First-principles data

formula  symmetry  functional  formation energy [eV atom⁻¹]
Sc₂HfN₃  Immm, #71  MACE-MPA-0 (machine-learned potential)  -1.99